r2SCAN+rVV10 run on GaSb, Pt atom occupying a Ga lattice site (Pt_Ga) finished: minimum Pt–Sb interatomic distance in charge state 0 = 2.56 Å, displacement of Pt from the lattice site in charge state 0 = 0.10 Å, minimum Pt–Sb interatomic distance in charge state -1 = 2.55 Å, displacement of Pt from the lattice site in charge state -1 = 0.05 Å, minimum Pt–Sb interatomic distance in charge state -2 = 2.54 Å, displacement of Pt from the lattice site in charge state -2 = 0.04 Å
HSE06 run on near-interface V_N–O defect in the SiO₂/GaN(11̄00) stack, 0.5 Å from interface 1 on the GaN side (remark: one site in one model; this method missed its lab check) finished: thermodynamic charge-state transition energy (+1/-1) from the valence band top of GaN = 2.94 eV
PBE0-D3(BJ)/SMD//B3LYP-D4 run on cleavage of the Si–O bond of Si(OSiH₃)(CH₃)₂–OSiH₃, a molecular model of a low-κ organosilicate dielectric, by HF together with HCl in water, associative mechanism, 3 additional explicit waters, preformed etchant complex at 1 mol/L (remark: this method missed its lab check) finished: free energy of the pre-reaction complex with respect to the isolated reactants at 25 °C = 26.4 kJ/mol, first transition-state Gibbs energy referenced to infinitely separated reactants (silicon–fluorine bond formation and 3 hydrogen transfers, 25 °C) = 83.5 kJ/mol, free energy of the adduct intermediate relative to the isolated reactants at 25 °C = 77.9 kJ/mol, ΔGPC relative to isolated reactants (T = 25 °C) = 19.7 kJ/mol
PBEsol ΔSCF on r2SCAN+rVV10 geometries run on aminated monoclinic HfO2(001), with 3.8 bridging NH2 and 3.8 bridging OH per nm², surface Hf atom (bonded to 6 O, and to F of the adsorbate; 1.6 Å below the adsorbate-free surface's top heavy atom) beside reacted HF (split into F (on Hf) and H (on N)), coverage 0.95 per nm² (remark: its lab check passed, but had no case like this; the surface is metastable, as it has a lower form; its calibration, in a metal, may not carry over; other products may be lower; less sure for a transition metal in a compound) finished: BE(Hf 4f7/2) relative to E_vac of the surface prior to adsorption (single-line experimental calibration) = 20.65 eV
binary-encounter-Bethe (BEB) theory on G0W0 levels//ωB97X-D3(BJ) run on gaseous GeMe3(NiPr2), name: (diisopropylamino)trimethylgermane (remark: not checked against measurements) finished: peak position of the electron-impact ionization cross section = 70 eV
CCSD(T)//ωB97X-D3(BJ) run on gaseous C2F5CH=CH2, name: 3,3,4,4,4-pentafluoro-1-butene (remark: not checked against measurements; the ion is at best metastable) finished: anion VDE (highly stretched anion) = 1.97 eV
HSE06 run on HfZrO4 (Pc), Al on Hf's site next to Si on Hf's site, polar orthorhombic phase, Hf and Zr in alternate (001) planes, charge 0, spin 1/2, about C1 symmetry, nucleus: Hf with 7 O at 2.05 to 2.37 Å, 3.6 Å from the atom with the most spin (remark: a lower, rearranged state exists; the isotropic part lacks core polarization) finished: isotropic hyperfine coupling constant of ¹⁷⁷Hf = -7.21 MHz, ¹⁷⁷Hf dipolar HFC A_dip (A∥ = A_iso + 2A_dip) = 0.71 MHz
RPBE//rev-vdW-DF2 run on reaction RuCp2(g) + 1/3 (CH3)3CNH2(g) → Ru(s) + 2 CpH(g) + 1/3 CH3CCH(g) + 1/3 HCN(g) (remark: this method missed its lab check, putting depositions too far uphill) finished: Gibbs free energy change at 300 °C for gaseous reactants and products each at 1 bar = 0.04 eV
r2SCAN on r2SCAN+rVV10 geometries run on amorphous InGaZnO₄ with 6.9 OH groups/nm², surface Zn atom (bonded to 5 O; 3.2 Å below the adsorbate-free surface's top heavy atom) beside the adsorbed product of the step O-H* + O-AlMeCl* → (O)2AlCl* + CH4 (earlier: AlMe2Cl monomer binds at O-H and loses Me as CH4), surface coverage 0.86 nm⁻² (remark: one small patch, and a learned potential made the glass; the surface is metastable, as it has a lower form; the product may have lower forms) finished: atoms-in-molecules (AIM) charge on Zn in the ground state = 1.36 e, QTAIM charge of Zn in the presence of the core hole, including the hole's charge = 1.95 e
rev-vdW-DF2 run on transition state for N penetration into the Al-terminated Al₃Ti(110) surface, 5.7 nitrogen adatoms per square nanometer (4 per cell), all left on the surface but the most weakly bound, which is between its best surface site and its best buried site no deeper than 2.15 Å finished: height of the nitrogen atom over the uppermost atoms of the pristine surface = -0.33 Å, shortest d(N–Ti) = 1.85 Å, shortest d(N–Al) = 1.85 Å, shortest distance from this nitrogen atom to another nitrogen atom of the layer = 2.97 Å, QTAIM charge of N = -1.92 e
r2SCAN ΔSCF on r2SCAN+rVV10 geometries run on hydroxylated w-ZnO(0001) with a bridging OH coverage of 5.6 nm⁻², Zn atom (in HOZn; bonded to O, and to 2 O of the surface) of the adsorbed product of the step O-ZnEt* + OH → O-Zn(OH)* + Et (earlier: ZnEt2 binds at O-H and loses Et as C2H6), surface coverage 0.92 nm⁻² (remark: its lab check passed, but had no case like this; the slab has an unscreened polarization field; the slab's own field lowers the top's lines by roughly 0.2 eV against the substrate's; the product may have lower forms) finished: Zn 2p3/2 chemical shift referenced to the substrate's own Zn 2p3/2 line = 0.95 eV, Zn 2p3/2 XPS shift due to initial-state effects, measured from the substrate's own peak = 0.82 eV
r2SCAN run on Co segregant at the N-terminated Rh(111)/WC-type TaN(0001) coincidence interface, ground-state solute site, one solute per 1.00 nm² of interface, lattice-matched at 16:13 surface cells with a 13.9° twist, TaN strained by 1.5% and 1.5% (remark: an idealized interface, with no sites tried inside the TaN) finished: shortest Co–N interatomic distance involving the solute = 2.10 Å, shortest Co–Rh interatomic distance involving the solute = 2.54 Å, q_Bader of the Co solute = 0.68 e, Hirshfeld magnetic moment of the Co solute = 2.15 μ_B, Voronoi cell volume of the Co solute = 12.7 Å^3
r2SCAN run on wurtzite AlN with O on 6.25% of the anion sites and compensating vacancies on 2.08% of the cation sites, (0001) film at +3% biaxial strain, Al47N45O3 cell, lowest unconstrained path found for polarization reversal in 48 formula units (remark: not checked against measurements) finished: activation barrier for ferroelectric switching = 68.4 meV per formula unit
HSE06 on r2SCAN+rVV10 geometries run on a free-standing (010) film of 6 cation layers cut from non-polar orthorhombic (Pbcn) ZrO2, indexed on a 5.0 × 5.6 × 5.2 Å cell, with 2 H2O taken up on each face per 26 Å² cell (remark: not checked against measurements; the Pbcn crystal isn't quite a minimum; it may have no barrier to the lower form; sensitive to the arrangement of H; only metastable) finished: absolute electrostatic potential energy difference between the vacuum regions on either side of the slab = 0.01 eV
PBEsol on rescaled r2SCAN geometries run on orthorhombic ZrSi₂ (Cmcm, #63), suspended (010)-oriented film, 3.22 nm in thickness,, 21-atomic-layer slab, both surfaces Si-terminated, unrelaxed spacing of 2.14 Å to the subsurface Zr layer, T = 300 K, transport along [100] (remark: not checked against measurements) finished: ballistic conductance per unit width at E − EF = -0.2 eV = 15.5 G₀/nm, ballistic conductance per unit width at E − EF = -0.1 eV = 15.1 G₀/nm, ballistic conductance per unit width at E − EF = +0.1 eV = 15.1 G₀/nm, ballistic conductance per unit width at E − EF = +0.2 eV = 16.5 G₀/nm
r2SCAN+rVV10 run on short-circuited W(110)/Pca2_1-HfO₂(001)/W(110) heterostructure, 8 cation planes thick, bcc W strained to fit the film, abrupt single-domain model, polarization counted from cubic fluorite, with 1 O removed for each outermost cation at its top interface, polarized toward the top interface, at the interface that the polarization points away from (remark: not checked against measurements) finished: interlayer spacing between the last cation layer of the film and the first electrode layer = 2.75 Å, vertical buckling in the electrode's terminating layer at the interface = 0.25 Å, QTAIM charge per unit area on the closer half of the electrode = 2.92 e/nm², ⟨q_Bader⟩ of the film's outermost O atoms = -1.26 e, z(outermost O) − z(outermost cations) in the film (z pointing outward) = 1.44 Å
r2SCAN+rVV10 run on Hf(NEtMe)4 adsorbed on hydroxylated bixbyite In2O3(111), with 3.4 bridging OH per nm², non-dissociative adsorption, θ = 0.56 nm⁻² (remark: at best metastable, as a reacted form is lower in r2SCAN+rVV10; a bond of the surface opens) finished: q_ads (Bader, net) = 0.10 e, E_vac(after adsorption) − E_vac(before adsorption) = 0.05 eV
r2SCAN-D4//ωB97X-D3(BJ) run on reactant-side complex (gas-phase insertion, ReCl₅ + SiH₂ → Re(SiH₂Cl)Cl₄), multiplicity = 3 (remark: not checked against measurements; strong spin-orbit coupling is left out) finished: enthalpy relative to the separated reactants at 298 K = -121.7 kJ/mol
RPBE at r2SCAN's lattice run on quartz-type GeO₂, Hf atom occupying a Ge lattice site next to a H interstitial defect (Hf_Ge–Hᵢ), charge +1, C1 symmetry, local vibrational mode: the 2nd highest of 3, a bend or wag of H across its bond to O finished: harmonic vibrational frequency = 1254 cm-1
r2SCAN run on β-Ga₂O₃ (C2/m) with 8.33% As occupancy of the Ga sublattice (N_As = 3.2×10²¹ cm⁻³), ordered neutral dopants, site CN = 6 (O neighbors), undoped-host lattice (r2SCAN), site sym. m, w/o SOC (remark: not checked against measurements) finished: calculated mean energy of the As s level in the gap above the valence band edge = 1.76 eV, calculated onset of the As s impurity band in the band gap, measured from the valence band top = 1.27 eV, calculated E_top − E_VBM of the As s in-gap band = 1.96 eV, occupancy of the As s gap level = 100 %, share on As of the As s level in the gap = 29 %
RPBE ΔSCF on r2SCAN+rVV10 geometries run on bare TiN(100), surface Ti atom (bonded to H and 5 N; 0.1 Å above the adsorbate-free surface's top heavy atom) beside the adsorbed product of the step MeOH → OMe* + H* (MeOH dissociates at a bond to H), coverage 0.86 per nm² (remark: its lab check passed, but had no case like this; the program warned about the relaxation's electronic state; its calibration, in a metal, may not carry over; the product may have lower forms) finished: Ti 2p3/2 core-level binding energy relative to EF (calibrated against one experimental peak) = 454.97 eV
r2SCAN+rVV10//rev-vdW-DF2 run on reaction TiCpCl3* + SiH3* → TiCpCl2* + SiH3Cl* on Si-terminated C49-TiSi2(021) (axes a < c < b) (remark: the same calculation in rev-vdW-DF2 missed its lab check; an adsorbed state has a lower form, perhaps behind a barrier; a lower minimum lies just before the saddle; only an estimate, as no saddle converged) finished: reaction barrier referenced to the separately adsorbed reactants = 1.44 eV
optB86b-vdW on r2SCAN geometries run on hexagonal WC (P6̄m2, #187), vacancy-mediated Hf diffusion, substitutional on the W site, paired with a W vacancy, chemical potentials limited by the elemental phases or spontaneous vacancy formation, competing compounds neglected (remark: the same calculation in r2SCAN missed its lab check; may not be converged with the cell's size; diffusion in real samples may be far faster) finished: activation energy for diffusion including vacancy formation in the tungsten-rich limit = 9.90 eV, activation energy for diffusion including vacancy formation in the carbon-rich limit = 9.41 eV
HSE06 ΔSCF on r2SCAN+rVV10 geometries run on Cl-terminated Si₀.₅Ge₀.₅(100)-(2×1) (one Cl per dimer atom), surface Si atom (bonded to Si and 2 Ge, and to F of the adsorbate; 3.3 Å below the adsorbate-free surface's top heavy atom) beside reacted NF3 (split into FN (on Ge and Si), F (on Si) and F (on Ge)), surface coverage 0.82 nm⁻² (remark: one random arrangement of the alloy; other products may be lower) finished: BE(Si 2p3/2) relative to E_vac of the surface prior to adsorption (single-line experimental calibration) = 106.42 eV, Si 2p3/2 chemical shift referenced to the substrate's own Si 2p3/2 line = 0.98 eV
HISS run on a Si dangling bond (backed by two O and one Si) near the interface of SiO2 on Si(110), 1.4 Å into the amorphous SiO2 from interface 1, total charge 0, reaction: Si-Cl + H2O → Si-OH + HCl (remark: one path at one site in one model; a higher saddle may be missing; not checked against measurements) finished: ΔE‡ (forward) = 1.21 eV, reverse energy barrier = 1.22 eV
r2SCAN on HSE06 geometries run on diamond (C), substitutional Sn dopant next to the vacancy (Sn_C–Vac_C), charge +1, spin 1/2, about C2h symmetry, nucleus: C with 4 C at 1.51 to 1.55 Å, 1.51 Å from the atom with the most spin, mean of 2 alike (remark: in a test radical the isotropic part was over 25% off the all-electron value) finished: A_iso(¹³C) = -8.81 MHz, dipolar ¹³C hyperfine coupling constant T (A∥ = a_iso + 2T) = 0.80 MHz
LDA run on perovskite BaTiO₃ with 2 Ba replaced by Ca and 2 Ti by Zr in a supercell of 8 formula units, single SQS supercell, relaxed to zero stress, Cm symmetry, pseudocubic lattice with a ≤ b ≤ c, monodomain at 0 K, strain clamped (remark: the same calculation in r2SCAN+rVV10 missed its lab check; seems to include a switch that may be irreversible; the cell is polar, so this may be a frozen ferroelectric's response) finished: b-axis relative permittivity between −1 and +1 MV/cm = 138, electric-field-induced polarisation at 1 MV/cm along the stiffer of +b and −b = 7.32 μC/cm², Wst (1 MV/cm, E ∥ b, stiffer sense) = 3.14 J/cm³, ΔPb from 0 to 1 MV/cm (E ∥ b, softer sense) = 16.93 μC/cm², energy-storage density W at E = 1 MV/cm (E ∥ b, softer polarity) = 4.71 J/cm³
transition-state theory on r2SCAN+rVV10 run on clean monoclinic WO₃(001) surface, etch step Cl2(g) → Cl (on 1 O) + Cl (on 1 W) (Cl2 breaking its Cl-Cl bond), 1.08 nm² surface cell (remark: not checked against measurements) finished: log10 of the reaction rate per free site (s⁻¹) from the gas at 1 Torr and 25 °C = -13.0, log10 of the reaction rate per free site (s⁻¹) from the gas at 1 Torr and 250 °C = -6.8, log10 of the reaction rate per free site (s⁻¹) from the gas at 1 Torr and 600 °C = -3.3, log10 of the rate constant (s⁻¹) from the adsorbed state at 25 °C = -11.1, log10 of the rate constant (s⁻¹) from the adsorbed state at 250 °C = -1.4, log10 of the rate constant (s⁻¹) from the adsorbed state at 600 °C = 3.7
PBEsol run on a single Si adatom on Ir(110) finished: distance to the closest Ir atom at the energetically most favorable site = 2.38 Å, had at the global-minimum site (zero at the clean surface's outermost atom) = 1.09 Å, Bader charge in the most favourable adsorption site = 0.71 e, absolute value of the Hirshfeld-projected spin moment on the adatom, most stable site = 0.00 μ_B
PBEsol on r2SCAN geometries run on an extra Y atom in amorphous SiO2 with one OH group to six Si, charge +1, Fermi level at mid-gap, mean over cells' lowest sites (remark: not checked against measurements; the glass is a bond-switching model) finished: solution energy referenced to bulk Y = -3.11 eV, formation energy with μ_Y set to the energy of an isolated Y atom = -7.72 eV
r2SCAN+rVV10 run on SiMe3Cl adsorbed on AlN(0001), with OH on three in four of the top Al atoms and H2O on the rest, non-dissociative adsorption, θ = 1.00 nm⁻² (remark: the slab has an unscreened polarization field; the surface is metastable, as it has a lower form) finished: closest H···Cl hydrogen-bonding contact, surface O-H as donor = 2.47 Å, largest-magnitude change in Si-Cl bond length on adsorption (signed) = 0.020 Å
r2SCAN on r2SCAN+rVV10 geometries run on clean Cu(110), surface Cu atom (bonded to 7 Cu, and to Cl and Mo of the adsorbate; level with the adsorbate-free surface's top heavy atom) beside the adsorbed product of the step MoO2Cl2 → MoO2Cl* + Cl*, surface coverage 0.93 nm⁻² (remark: not fully relaxed in its magnetic state; the product may have lower forms) finished: atoms-in-molecules (AIM) charge on Cu in the ground state = 0.09 e, QTAIM charge of Cu in the presence of the core hole, including the hole's charge = 0.57 e